DFT results

Formula; Space group; System; Theory; Remark; Result
clean GaAs(110) surface; -; etch step HCl(g) → Cl (on 1 Ga) + H (on 1 As) (HCl splitting its H-Cl bond, starting over Ga and As), in-plane cell area of 1.35 nm²; r2SCAN+rVV10; charges from the smooth valence density; "total Bader charge Q of the gas-derived atoms in the TS structure -0.30 e; overall Bader (AIM) charge on the atoms of gas-phase origin with the products adsorbed on the surface -0.81 e"
interstitial C at the asymmetric 52.2° grain boundary (3 -4 0)/(2 -11 10) (Σ75) in bcc Mo; -; site ranked 118 of 140 from the most stable by a learned potential, 0.67 solute atoms per nm²; RPBE; not checked against measurements; segregation energy E_seg, referenced to the lowest-energy site in bulk Mo (negative means segregation is favorable) -0.20 eV
8-formula-unit perovskite SrHfO3 cell containing 1 Ca in place of Hf and 1 vacant O site; -; stress-free P1 cell, most stable ordering found, pseudocubic frame with a ≤ b ≤ c; r2SCAN+rVV10; not checked against measurements; "cell parameter a 4.079 Å; cell length b 4.102 Å; lattice constant c 4.103 Å; volume per f.u. 68.66 Å3; average M–X–M angle between connected octahedra 156.4 °; largest departure of a unit-cell angle from 90° 0.3 °"
gaseous Sn(OH)4; -; name: tetrahydroxotin; ωB97M-V//ωB97X-D3(BJ); -; "cation relaxation energy (E_relaxed − E_neutral geometry) -1.05 eV; E(anion//anion) − E(anion//neutral) -0.89 eV"
sandwich of non-crystalline SiO2 between tungsten (110) slabs enriched in oxygen by 1.8 atoms per nm²; -; model's only W atom bonded to nine W and two O in the electrode in a stack; PBEsol on r2SCAN geometries; "atoms' shifts narrowly missed their lab check; one small model of the interface; the stack has a lower, rebuilt form"; initial-state core-level binding-energy shift (CLS) of W 4f relative to the mean for the electrode's interior sites 0.21 eV
a-InGaZnO4 cooled at a rate of 270 × 10¹² K/s; -; "O atom (bonded to 1 In, 1 Ga and 2 Zn; 3.30 Å from the defect) at interstitial H (charge -1; as H on metal; nearest metals Ga at 1.7 Å, Zn at 1.8 Å, Zn at 2.6 Å, In at 3.0 Å and Ga at 3.1 Å)"; HSE06 on r2SCAN geometries; "such values missed their lab check; a learned potential made the glass; usually not the lowest form at this charge"; NQCC C_Q for ¹⁷O -1.99 MHz
gaseous BMe3(NH3); -; name: amminetrimethylboron; CCSD(T)//ωB97X-D3(BJ); not checked against measurements; "vertical ionisation energy (VIE) 9.75 eV; adiabatic ionisation potential (AIP) 8.52 eV"
hydrogen interstitial (H_i) in a-In-Ga-Zn-O with In:Ga:Zn = 10:1:1; -; mean over samples, Fermi level at the conduction band minimum, against ½H2; HSE06; "a learned potential made the glass; the activation energy is too high, to judge by measurements"; formation plus migration energy for long-range diffusion, from the lowest-energy site, charge state +1 -0.18 eV
C54 TiSi2(001) / 4 atomic planes of bcc Mo(110) / C54 TiSi2(001) junction; -; bottom layer first, surface-cell ratio 4:11:4, strain ≤ 2.6%, close-packed rows twisted 13° at the lower interface and 13° at the upper, axes ordered a < b < c; r2SCAN + Landauer transport; "this method missed its lab check on sharp joins of pure metals; an idealized interface"; "RA product 2.63 fΩ m²; mean reflection coefficient for electrons 58.3 %; ballistic Landauer conductance per unit area 0.2218 ×10¹⁵ S/m²"
freestanding anatase (I41/amd) TiO2 (112) slab with 6 cation layers; -; in-plane cell optimized, areas taken as A0 (as cut), no surface passivation; r2SCAN+rVV10; "not checked against measurements; the k-mesh can miss a band edge"; χ (bulk CBM, two-surface average) 5.66 eV
a-Ga2O3; -; "O atom (neighbours Ga at 1.83 Å (which has 4 O), Ga at 1.85 Å (4 O), Ga at 2.12 Å (5 O); 3.38 Å from the defect) at an O vacancy holding one H (charge -1; as H on metal; the missing O was bonded to 3 Ga; nearest metals Ga at 1.8 Å, Ga at 1.9 Å, Ga at 2.4 Å, Ga at 3.3 Å and Ga at 3.6 Å)"; r²SCAN; "such values missed their lab check; a learned potential made the glass; metals trap two of the electrons, and in HSE06 such forms are almost never as stable as charge +1"; "NQCC C_Q for ¹⁷O 4.89 MHz; asymmetry parameter η of the electric field gradient tensor 0.49"
a free-standing (001) film of 6 cation layers cut from polar orthorhombic (Pca21) Hf0.5Zr0.5O2; -; polar axis c, Hf and Zr in alternate planes, 1×2 cell, with 2 × (OH⁻ added on the positive face and H⁺ added on the negative face), doped with 1 Si for Hf per 53 Å² cell, dopants in the middle layers; one-shot HSE06 on r2SCAN+rVV10 orbitals and geometries; "not checked against measurements; the doped film is only metastable"; solution energy with α-cristobalite consumed and monoclinic HfO2 released 1.469 eV per Si
bare Cu(111) slab; -; "reaction [CH3S]* + HfCp(NMe2)3 → NMe2* + [CH3S]Hf(C5H5)(NMe2)2 (HfCp(NMe2)3 = (cyclopentadienyl)tris(dimethylamido)hafnium) at a full inhibitor layer of methanethiol (bound by MeSH → CH3S* + ½ H2; 6.1 per nm²), less one molecule per cell,, 1.48 nm² supercell, gas pressure 10 Pa"; transition-state theory on optB88-vdW//r2SCAN+rVV10; "not checked against measurements; with estimated vibrations"; "log10 of the net rate per site in s⁻¹ at 150 °C, for this reaction in the absence of competing ones -11.4; log10 of the net rate per site in s⁻¹ at 250 °C, for this reaction in the absence of competing ones -9.0; log10 of the net rate per site in s⁻¹ at 350 °C, for this reaction in the absence of competing ones -7.7"
SiO2 (amorphous); -; one Kr atom, single-cell bottleneck in a ring containing 9 silicon and 9 oxygen atoms, center-to-nearest-atom distance 2.58 Å in the pristine glass, closest approach 2.84 Å between Kr and O; rev-vdW-DF2 on r2SCAN+rVV10 geometries; "not checked against measurements; a learned potential made the glass"; "permeation barrier (highest point on the lowest-barrier path through the glass, relative to the free gas) 0.44 eV; activation energy for diffusion, from the most stable site to the top of the easiest path through the glass 0.74 eV"
Ag4Sc; No. 87; at the r2SCAN equilibrium geometry; r²SCAN; -; "specific Sharvin conductance, (001) plane 0.442 ×10¹⁵ S/m²; specific Sharvin conductance, (100) plane 0.433 ×10¹⁵ S/m²; specific Sharvin conductance, (110) plane 0.459 ×10¹⁵ S/m²; specific Sharvin conductance, (101) plane 0.471 ×10¹⁵ S/m²; specific Sharvin conductance, (111) plane 0.485 ×10¹⁵ S/m²"
reaction Mo((CH3)3CN)2(CH3NCH2)(N(CH3)2)* → Mo((CH3)3CN)2(N(CH3)2)* + CH3NCH2* on Si-terminated Mo3Si(110); -; -; harmonic transition-state theory on RPBE//rev-vdW-DF2; the barrier may be too low, as DFT didn't follow the whole path; "log10 kf(200 °C) in s⁻¹ 10.1; log10 kf(300 °C) in s⁻¹ 10.7; log10 kf(400 °C) in s⁻¹ 11.0; log10 kb (s⁻¹ per site, unit coverages) at 300 °C 2.0"
bare Ru(0001) slab; -; "RuO4 adsorbed on a full inhibitor layer of 1,2,4-triazole (bound by triazole → C2H3N3*; 3.8 per nm²), less one molecule per cell,, supercell area of 1.57 nm²"; r2SCAN+rVV10; not checked against measurements; molecular adsorption energy (negative if bound) -4.02 eV
amorphous indium gallium zinc oxide with an atomic ratio of In:Ga:Zn = 1:1:4; -; "Zn atom (bonded to 4 O; 3.66 Å from the defect) at an O vacancy (charge 0; the missing O was bonded to 1 Ga and 2 Zn; nearest metals Zn at 1.5 Å, Ga at 1.6 Å, Zn at 1.8 Å, Zn at 3.4 Å and In at 3.6 Å)"; LAK on r2SCAN geometries; "such values missed their lab check; a learned potential made the glass"; C_Q(⁶⁷Zn) -12.4 MHz
MoO2(NH)Cl adsorbed on Mo/N-terminated β-Mo2N(001); -; -; rev-vdW-DF2; "this method missed its lab check; the program warned about an electronic state"; E_f [Mo(s)/HCl(g)/NH3(g)/H2O(g)/H2(g) references] -4.57 eV
Cu2O; Pn-3m; vacancy of O next to interstitial H, charge -1, atom: Cu with 1 H at 1.71 Å, 1 O at 2.00 Å and 3 Cu at 2.38 to 2.49 Å, 1.4 Å from the defect; r²SCAN; -; "Cu Bader charge q (ground state) 0.29 e; Bader charge difference Δq of Cu (defective minus pristine crystal) -0.26 e"
clean TiN(100); -; "reaction [C2H6N]* + Mo(PhEt)2 → [C2H6N]Mo(PhEt)* + PhEt (Mo(PhEt)2 = bis(ethylbenzene)molybdenum) at a full inhibitor layer of bis(dimethylamino)dimethylsilane (bound by SiMe2(NMe2)2 → SiC4H12N* + C2H6N*; 1.1 per nm²), less one molecule per cell,, 1.78 nm² supercell, gas pressure 10 Pa"; transition-state theory on rev-vdW-DF2//r2SCAN+rVV10; "not checked against measurements; from a constrained structure, not a true saddle; its electronic state is in doubt; the true top may be higher; with estimated vibrations"; log10 of the forward rate constant from the adsorbed state (s⁻¹) at 250 °C -7.8
baddeleyite-type hafnium oxide; -; complex formed by a substitutional Sn impurity at the Hf site and a substitutional C impurity at the O site, charge +4, at a 3-fold site of O, C1 symmetry, local vibrational mode: the highest of 3, mainly a stretch of O-C; PBEsol at r2SCAN's lattice; its lab check passed, but had no case like this; wave number within the harmonic approximation 1496 cm-1
gas-phase dissociative electron attachment e⁻ + MoO2(NEt2) → MoO(NEt2) + O⁻; -; -; r2SCAN-D4//ωB97X-D3(BJ); not checked against measurements; thermodynamic threshold (T = 0 K) 5.31 eV
germanium; No. 227; isotropic in-plane tensile strain, (111) orientation, out-of-plane lattice spacing optimized; HSE06 on r2SCAN geometries; not checked against measurements; ideal strength under biaxial loading estimated at the strain where the r2SCAN stress–strain curve peaks 13.0 GPa